Compound  Symmetry  System  Theory  Volume [Å³ per atom]
wurtzite SiGe  P63mc  -2.4% uniaxial strain along [0001]  MACE-MPA-0 (machine-learned potential)  21.5
trigonal Zn$_{2}$MgO$_{3}$  P-3m1, No. 164  +1.5% isotropic strain within the (0001) plane  GGA-PBE  10.2
orthorhombic ordered Sn$_{1.5}$Ge$_{0.5}$C  Cmc2$_{1}$, No. 36  -  GGA-PBE  20.5
NbMo3S8  P-6m2  -  rev-vdW-DF2  18.2
orthorhombic Y$_{2}$Sc$_{3}$N$_{5}$  Immm, No. 71  -  r²SCAN  12.7
monoclinic In$_{2}$Eu$_{2}$O$_{2}$S$_{3}$  C2/m, No. 12  -  PBE+U  21.3
Pt3Cu5  P2/m  -  GGA-PBE  13.4
trigonal Mg3SSeTe  P3m1, trigonal  0.5 GPa  GGA-PBE  27.5